compound, case, method, remark, result
surface reaction SiH3Cl_ads → SiH2Cl_ads + H_ads on single-crystal Mo(110), -, rev-vdW-DF2, "this method missed its lab check; it probably has a faster way to split; no saddle, as the path falls straight to the products", "maximum energy along the proposed reaction path, relative to the adsorbed reactant 0.05 eV; maximum energy along the proposed reaction path, relative to the gas-phase reactant -2.47 eV"
reaction Ni(tmeda)Cl* → Ni(tmeda)* + Cl* on Al/Ni-terminated NiAl(110), tmeda: tetramethylethylenediamine, r2SCAN+rVV10//rev-vdW-DF2, "the same calculation in rev-vdW-DF2 missed its lab check; no saddle, as the path falls straight to the products", "maximum energy along the proposed reaction path, relative to the adsorbed reactant 0.16 eV"
the reaction SiH4* → SiH3* + H* on Ru(10-11), -, rev-vdW-DF2, "this method missed its lab check; a stray imaginary mode, so a lower structure may lie near; it probably has a faster way to split; no saddle was found on the path; further bonds break past the saddle", "maximum energy along the proposed reaction path, relative to the adsorbed reactant 0.00 eV; maximum energy along the proposed reaction path, relative to the gas-phase reactant -2.22 eV"
"formation of Ir(1,5-COD)* and cyclo[CCHCHCHCH]* from Ir(cyclo[CCHCHCHCH])(1,5-COD)* on Ir(211)", "cod: 1,5-cyclooctadiene", rev-vdW-DF2, "this method missed its lab check; no saddle, and the path may rise further", "maximum energy along the proposed reaction path, relative to the adsorbed reactant 0.55 eV"
reaction Al(C2H5)F2* → AlF2* + C2H5* on Al-terminated γ-TiAl(110), -, optB88-vdW//rev-vdW-DF2, the same calculation in rev-vdW-DF2 missed its lab check; no saddle was found on the path, "maximum energy along the proposed reaction path, relative to the adsorbed reactant 0.57 eV; maximum energy along the proposed reaction path, relative to the gas-phase reactant -1.44 eV"
*MoO(OH)Cl2 → *MoOCl2 + *OH on the Si-terminated (110) facet of Mo5Si3, -, r2SCAN+rVV10//rev-vdW-DF2, "the same calculation in rev-vdW-DF2 missed its lab check; a bond is so stretched that an adsorbate may be little more than its pieces; the barrier may be far too high, as the path may not begin at the reactant's lowest pose; no saddle, as the path falls straight to the products", "maximum energy along the proposed reaction path, relative to the adsorbed reactant 0.43 eV"
surface decomposition of TiBr3* to TiBr2* + Br* on the Al termination of Al3Ti(110), -, RPBE//rev-vdW-DF2, the program warned about an electronic state; no saddle was found on the path, "maximum energy along the proposed reaction path, relative to the adsorbed reactant 0.21 eV"
reaction Co(CH3CH(CH2)NC(CH3)NCH(CH3)CH3)(iPr-amd)* → Co(iPr-amd)* + CH3CH(CH2)NC(CH3)NCH(CH3)CH3* on Co/Si-terminated CoSi(100), "iPr-amd: N,N'-diisopropylacetamidinate", RPBE//rev-vdW-DF2, "the barrier may be far too high, as the path may not begin at the reactant's lowest pose; an earlier saddle may be higher; no saddle was found on the path", "maximum energy along the proposed reaction path, relative to the adsorbed reactant 0.72 eV"
the reaction Al(CH3CH(CH2)CH3)Cl* → AlCl* + CH3CH(CH2)CH3* on Al-terminated Al3Ta(110), -, rev-vdW-DF2, "this method missed its lab check; no saddle, and the path may rise further; the top lies below the separated reactants or products", "maximum energy along the proposed reaction path, relative to the adsorbed reactant 0.62 eV"
reaction Mo((CH3)3CN)(N(CH3)2)* → Mo((CH3)3CN)* + N(CH3)2* on Si-terminated hexagonal MoSi2(10-11), -, r2SCAN+rVV10//rev-vdW-DF2, "the same calculation in rev-vdW-DF2 missed its lab check; the surface itself rearranges; no saddle, and the path may rise further", "maximum energy along the proposed reaction path, relative to the adsorbed reactant 0.96 eV"
reaction Ta(N(CH3)2)4(NH)* → Ta(N(CH3)2)4* + NH* on N-terminated ε-TaN(10-11), -, rev-vdW-DF2, this method missed its lab check; no saddle was found on the path, "maximum energy along the proposed reaction path, relative to the adsorbed reactant 0.47 eV"
reaction AlH3(N(CH3)3)* → AlH3* + N(CH3)3* on Al-terminated θ-CuAl2(001) precovered with 1.1 dmap per nm², "1.83 nm² cell, dmap: 1-dimethylamino-2-propoxide", r2SCAN+rVV10//rev-vdW-DF2, the same calculation in rev-vdW-DF2 missed its lab check on clean surfaces' barriers; the surface itself rearranges; no saddle was found on the path, "maximum energy along the proposed reaction path, relative to the adsorbed reactant 0.76 eV; maximum energy along the proposed reaction path, relative to the gas-phase reactant -1.01 eV"
the reaction AlCpI2* → AlCpI* + I* on Al/Rh-terminated RhAl(110), -, rev-vdW-DF2, "this method missed its lab check; the barrier may be far too high, as the path may not begin at the reactant's lowest pose; no saddle, as the path falls straight to the products; further bonds break past the saddle", "maximum energy along the proposed reaction path, relative to the adsorbed reactant 0.50 eV; maximum energy along the proposed reaction path, relative to the gas-phase reactant -2.67 eV"
the reaction AlH2(Me-amd)* → AlH(Me-amd)* + H* on Rh(111), "Me-amd: N,N'-dimethylacetamidinate", optB88-vdW//rev-vdW-DF2, the same calculation in rev-vdW-DF2 missed its lab check; a bond is so stretched that an adsorbate may be little more than its pieces; the path may not begin at the reactant's pose; no saddle was found on the path, "maximum energy along the proposed reaction path, relative to the adsorbed reactant 0.00 eV"
surface decomposition of SiH2I2* to SiHI2* + H* on the Si termination of NbSi2(10-12), -, rev-vdW-DF2, "this method missed its lab check; an adsorbate has partly split; it probably has a faster way to split; no saddle, as the path falls straight to the products; further bonds break past the saddle", "maximum energy along the proposed reaction path, relative to the adsorbed reactant 0.22 eV"
the reaction SiF2CH3* → SiFCH3* + F* on Si-terminated tetragonal WSi2(112), -, r2SCAN+rVV10//rev-vdW-DF2, "the same calculation in rev-vdW-DF2 missed its lab check; no saddle, as the path falls straight to the products", "maximum energy along the proposed reaction path, relative to the adsorbed reactant 0.29 eV"
the reaction Ni(CH3CH(CH3)NCHCHNC(CH3)CH3)(iPr-dad)* → Ni(iPr-dad)* + CH3CH(CH3)NCHCHNC(CH3)CH3* on Ni/Si-terminated NiSi(111), "iPr-dad: 1,4-diisopropyl-1,4-diazabutadiene", RPBE//rev-vdW-DF2, "close to its periodic image, so may depend on the cell's size; the barrier may be far too high, as the path may not begin at the reactant's lowest pose; no saddle was found on the path", "maximum energy along the proposed reaction path, relative to the adsorbed reactant 1.35 eV"
ring ligand loss from adsorbed Mo(cyclo[CCHCHCHCHCH]) to give Mo* and cyclo[CCHCHCHCHCH]* on the Si termination of Mo3Si(110), -, rev-vdW-DF2, this method missed its lab check; no saddle was found on the path, "maximum energy along the proposed reaction path, relative to the adsorbed reactant 1.56 eV"
AlCl2F* → AlCl2* + F* on Al/Co-terminated CoAl(110), -, RPBE//rev-vdW-DF2, no saddle was found on the path, "maximum energy along the proposed reaction path, relative to the adsorbed reactant 0.60 eV; maximum energy along the proposed reaction path, relative to the gas-phase reactant -0.52 eV"
Ti(NH2)I3* → Ti(NH2)I2* + I* on N/Ti-terminated TiN(100), -, optB88-vdW//rev-vdW-DF2, the same calculation in rev-vdW-DF2 missed its lab check; no saddle was found on the path, "maximum energy along the proposed reaction path, relative to the adsorbed reactant 0.65 eV"
reaction SiClN(C(CH3)(NCH3))(CH3)* → Me-amd* + SiCl* on Sc/Si-terminated ScSi(010) (axes c < a < b), "Me-amd: N,N'-dimethylacetamidinate", optB88-vdW//rev-vdW-DF2, "the same calculation in rev-vdW-DF2 missed its lab check; the program warned about an electronic state; the barrier may be far too high, as the path may not begin at the reactant's lowest pose; no saddle was found on the path; further bonds break past the saddle", "maximum energy along the proposed reaction path, relative to the adsorbed reactant 0.75 eV"
"Al(CH3)3* → Al(CH3)2* + CH3* on Ru-precovered, Al-terminated RuAl(100) (22.3 Ru/nm²)", A = 1.07 nm², rev-vdW-DF2, this method missed its lab check on clean surfaces' barriers; the program warned about an electronic state; an adsorbed state may be short-lived; it may split as it lands; the layer is metastable; no saddle was found on the path, "maximum energy along the proposed reaction path, relative to the adsorbed reactant 0.14 eV"
reaction Pt(CH3)3* → Pt(CH3)2* + CH3* on Si-terminated PtSi(011) (axes b < a < c), -, optB88-vdW//rev-vdW-DF2, the same calculation in rev-vdW-DF2 missed its lab check; no saddle was found on the path, "maximum energy along the proposed reaction path, relative to the adsorbed reactant 0.00 eV"
reaction Mo((CH3)3CNH)N* → MoN* + (CH3)3CNH* on Mo/N-terminated β-Mo2N(001), -, rev-vdW-DF2, "this method missed its lab check; no saddle, as the path falls straight to the products", "maximum energy along the proposed reaction path, relative to the adsorbed reactant 0.89 eV"
surface step Zn(C2H5)(acac)* → Zn(C2H5)* + acac* on the Ni(111) surface, acac: acetylacetonate, optB88-vdW//rev-vdW-DF2, the same calculation in rev-vdW-DF2 missed its lab check; no saddle was found on the path, "maximum energy along the proposed reaction path, relative to the adsorbed reactant 0.01 eV; maximum energy along the proposed reaction path, relative to the gas-phase reactant -1.98 eV"
"TiSi2(131) surface step SiHF3(ad) → SiF3(ad) + H(ad) (Strukturbericht C54, Si/Ti-terminated, cell edges a < b < c)", -, RPBE//rev-vdW-DF2, "no saddle, as the path falls straight to the products", "maximum energy along the proposed reaction path, relative to the adsorbed reactant 0.01 eV; maximum energy along the proposed reaction path, relative to the gas-phase reactant -0.45 eV"
the reaction Si3H8* → SiH3SiH2SiH2* + H* on Si-terminated IrSi(011) (axes b < a < c), -, RPBE//rev-vdW-DF2, "it probably has a faster way to split; no saddle was found on the path; the reactant is unbound in this method, so this means little; the top lies below the separated reactants or products", "maximum energy along the proposed reaction path, relative to the adsorbed reactant -0.02 eV"